DFT (PBEsol) run on Ta3NbW4 [I4mm] finished: ΔE_f = -0.07 eV per atom